Calculated properties

[DD-PBE0] substitutional Cl at the O site in a-InGaZnO with In:Ga:Zn = 3:1:1, mean of the values at the individual sites (remark: a learned potential made the glass; not checked against measurements): V_O filling energy per ½Cl2 (charge 0 vacant, +1 occupied, εF at the CBM, negative if energy is released) = -1.62 eV, V_O filling energy per ½Cl2 (charge +2 vacant, +1 occupied, εF at the CBM, negative if energy is released) = -1.91 eV
[r²SCAN] InGaZnO4 quenched into the amorphous state at 3 K ps⁻¹, O atom (bonded to 1 In and 2 Ga; 3.59 Å from the defect) at interstitial H (charge -1; as a hydroxyl; nearest metals Zn at 2.3 Å, Ga at 2.3 Å, In at 2.5 Å, Ga at 2.8 Å and In at 2.8 Å) (remark: such values missed their lab check; a learned potential made the glass; it may ionize in a larger cell; metals trap two of the electrons, and in HSE06 such forms are almost never as stable as charge +1): ¹⁷O quadrupole coupling constant (C_Q) = 6.24 MHz, electric field gradient asymmetry parameter = 0.16
[r²SCAN] Al2O3 (R-3c), corundum-type structure, in shear on (0001) along [-1100], other stresses relaxed (remark: not checked against measurements; approximate; only a few wavevectors were tested): σ_true at first loss of stability (by phonon softening) = 22.8 GPa, shear strain (engineering) at the first loss of stability = 19.5 %
[HSE] peroxo species hosting self-trapped holes (charge state +2) in amorphous In-Ga-Zn-O (cation composition 5:1:6) (remark: a learned potential made the glass; not checked against measurements, and a related check on crystals missed): (+2/0) transition level standard deviation over sites at the upper edge of the valence band = 0.13 eV, s.d. across sites at the valence band maximum of the transition energy level ε(+2/0), with the VBM as the energy zero = 0.11 eV
[LC-ωPBE-D3(BJ)/SMD//B3LYP-D4] aqueous cleavage of the Si-N bond of Si(NH2)2-NH in the ring Si(NH2)2NH(SiH2NH) (a cluster model of silicon nitride) by HF with H3O⁺, with 3 extra water molecules treated explicitly, 1 mol L⁻¹ preassembled etchant, via an associative pathway (remark: this method missed its lab check; in ωB97M-V/SMD it lies below a neighboring minimum, so is no barrier from that side): free energy of the hydrogen-transfer transition state TS2 with respect to the isolated reactants at 25 °C = -68.6 kJ/mol
[RPBE + dilute-defect thermodynamics] Pd2Si (palladium silicide) (P-62m), Si-rich by 0.2 at.% (remark: the same calculation in r2SCAN missed its lab check on diffusion in compounds; a lower path may exist; may depend on the cell's size; the crystal distorts easily, so it may depend on the cell): effective diffusion activation energy parallel to c at 300 °C, divacancy mechanism, including formation and migration terms = 2.66 eV
[r²SCAN] alpha-quartz silicon dioxide (P3_221), hydrogen-nitrogen pair (H_i–N_O), charge 0, C1 symmetry, atom: the defect's H, with 1 N as neighbours: length of the H...O contact with the closest acceptor toward which N-H is directed = 2.39 Å, N···O separation in the N–H···O contact with the nearest acceptor that the bond faces = 3.35 Å, angle at H between the donor N and the nearest acceptor (O) that the N-H group faces = 156 degrees
[GGA-PBEsol] (Ba, H) co-doped anatase TiO2 (1 Ba_Ti + 2 H_i in 16 f.u.), most stable ordering identified (C2), optimized at zero stress, undistorted anatase axes labeled so that a ≤ b, single-domain state at 0 K and fixed strain (remark: the same calculation in r2SCAN+rVV10 missed its lab check): ΔD/(ε0 ΔE) along b between E = ±1 MV/cm = 44.3, electric-field-induced polarisation at 1 MV/cm along the stiffer of +b and −b = 3.82 μC/cm2, energy-storage density W at E = 1 MV/cm (E ∥ b, stiffer polarity) = 1.90 J/cm³, b-axis polarization induced by a 1 MV/cm field of the softer polarity = 3.84 μC/cm2, Wst (1 MV/cm, E ∥ b, softer sense) = 1.91 J/cm³
[HSE06 on r²SCAN geometries] Ge (Fd-3m) with Sb on 1.85% of the Ge sites (8.1×10²⁰ cm⁻³), periodic array of neutral dopants, at the undoped r2SCAN lattice, no spin-orbit coupling, conduction band edge taken at L (remark: not checked against measurements; the band edge that is followed isn't the host's outermost in this method): calculated bandgap of the undoped material = 0.752 eV
[optB88-vdW//rev-vdW-DF2] the reaction cyclo[CH(SiH)CHCHCHCH]* → (Cp)* + SiH* on Si-terminated CoSi2(111) (remark: not checked against measurements): reaction energy at infinite separation of the adsorbed species = 0.22 eV
[r²SCAN] Si (Fd-3m) with As on 1.85% of the Si sites (9.2×10²⁰ cm⁻³), periodic array of neutral dopants, at the undoped r2SCAN lattice (remark: not checked against measurements): calculated ΔEg from dopant-induced strain only = 0.000 eV
[ωB97M-V/SMD//B3LYP-D4] reaction HF + Ga(OH)2(OGa(OH)2(H2O))(H2O) → GaF(OH)2(H2O) + Ga(OH)3(H2O) in water, pure water as a continuum only, non-dissociated solutes at 1 mol/L (remark: checked against only a few measurements; the continuum hydrates HF too weakly): G(products) − G(reactants) at 25 °C = -4.4 kJ/mol, ΔE_rxn (electronic) = 10.5 kJ/mol
[ωB97M(2) with measured sublimation enthalpies and rev-vdW-DF2's formation energy of the solid] reaction Co(tmeda)Cl2(g) + SiCl4(g) + 3 H2(g) → CoSi(s) + tmeda(g) + 6 HCl(g), tmeda: tetramethylethylenediamine (remark: the same calculation in ωB97M-V missed its lab check): reaction enthalpy at 298 K = 3.30 eV
[DD-PBE0] O-site N in amorphous In-Ga mixed oxide ([In]:[Ga] = 3:1), at the oxygen site with four indium nearest neighbours at 2.13, 2.21, 2.31 and 2.64 Å prior to defect formation (remark: a learned potential made the glass; not checked against measurements, and a related check on crystals missed; one site in one model): V_O filling energy per ½N2 (charge 0 vacant, -1 occupied, εF at the CBM, negative if energy is released) = 0.60 eV, V_O filling energy per ½N2 (charge +2 vacant, -1 occupied, εF at the CBM, negative if energy is released) = 1.19 eV
[r²SCAN] amorphous In-Ga-O with In:Ga = 2:1, O atom (bonded to 4 In; to 3 In without the defect; 3.86 Å from the defect) at an O vacancy (charge 0; the missing O was bonded to 1 In and 2 Ga; nearest metals Ga at 2.0 Å, In at 2.1 Å, Ga at 2.3 Å, In at 2.4 Å and In at 3.2 Å) (remark: not checked against measurements; a learned potential made the glass; with the core hole its sign may differ): O 1s XPS binding energy shift (initial-state approximation) referenced to the mean of all O sites in the defect-free film = 0.61 eV, initial-state contribution to the O 1s binding energy shift, referenced to the same atom with no defect present = 0.30 eV
[RPBE//rev-vdW-DF2] HCO(ads) → CH(ads) + O(ads) on Ni-terminated δ-Ni2Si(100) (axes b < a < c) (remark: not checked against measurements): reaction energy at infinite separation of the adsorbed species = 0.05 eV
[RPBE//rev-vdW-DF2] Ta(HN(CH3)2)(N(CH3)2)2(NH2) adsorbed on N-terminated ε-TaN(10-11) (remark: the same calculation in rev-vdW-DF2 missed its lab check): formation energy relative to Ta(s), CH4(g), NH3(g) and H2(g) = 4.99 eV
[PBEsol ΔSCF on HSE06 geometries] (110)Si/SiO2 structure, Si atom (bonded to 4 Si at 2.35 to 2.36 Å; 2.5 Å from the defect's centre; 8.4 Å into the Si from the interface) at interstitial H (charge -1; 8.2 Å into the Si from the interface) in a stack (remark: atoms' shifts narrowly missed their lab check; one small model of the interface; the frozen core made Si's shifts 12% too large in test molecules): Si 2p core-level shift relative to the mean binding energy inside defect-free Si = -0.32 eV, initial-state term of the Si 2p XPS chemical shift, measured from the mean peak position within the Si layer of the defect-free model = -0.32 eV, final-state relaxation part of the Si 2p chemical shift vs. the average line inside defect-free silicon = 0.00 eV
[rev-vdW-DF2] Al(C2H5)2Cl on Al/Sc-terminated Al3Sc(111) (remark: this method missed its lab check on binding energies): Gibbs adsorption energy within the harmonic approximation at 200 °C and 10 Pa = -0.35 eV, Gibbs adsorption energy within the harmonic approximation at 300 °C and 10 Pa = -0.08 eV, Gibbs adsorption energy within the harmonic approximation at 400 °C and 10 Pa = 0.20 eV
[r²SCAN-D4/SMD//B3LYP-D4] F⁻-mediated hydrolysis of the Si–O linkage in the SiO2 model compound SiF3-OSiH3 under aqueous conditions, 3 additional explicit water molecules, 1 M etchant, associative mechanism (remark: this method missed its lab check; the change with temperature is unreliable): base-10 logarithm of the per-bond Eyring rate in s⁻¹ at 80 °C and an etchant concentration of 1 mol L⁻¹ = 4.9
[r²SCAN] amorphous In-Ga-Zn oxide (In:Ga:Zn = 2:1:3), Zn atom (bonded to 4 O; 3.04 Å from the defect) at interstitial H (charge +1; as a hydroxyl; nearest metals In at 2.3 Å, Zn at 2.5 Å, In at 2.6 Å, Zn at 3.0 Å and In at 3.1 Å) (remark: such values missed their lab check; a learned potential made the glass; the sign means little, as η is near 1): ⁶⁷Zn quadrupolar coupling constant C_Q = 22.1 MHz, electric field gradient asymmetry parameter = 0.95
[r²SCAN+rVV10] a free-standing (100) film of 6 cation layers cut from polar orthorhombic (Pca21) ZrO2, polar axis c, with 1 HF taken up on each face per 26 Å² cell (remark: not checked against measurements): layer-averaged cation Bader charge (cation layer 1 from the surface, mean of top and bottom) = 2.68 e, layer-averaged cation Bader charge (cation layer 2 from the surface, mean of top and bottom) = 2.68 e, layer-averaged cation Bader charge (cation layer 3 from the surface, mean of top and bottom) = 2.68 e
[RPBE-D3//r²SCAN+rVV10] AlEt3 adsorbed on a free monolayer of MoS2, with one top S in 16 missing, molecular adsorption, coverage 0.72 nm⁻² (remark: not checked against measurements; counts from the monomer, though the vapour can be largely dimers): ΔE_ads (negative means binding) = -0.92 eV
[B2GP-PLYP-D3(BJ)//ωB97X-D3(BJ)] gas-phase ion-pair formation e⁻ + MoO2Et → MoO2⁻ + C2H5⁺ + e⁻ (remark: not checked against measurements): thermodynamic threshold (T = 0 K) = 9.35 eV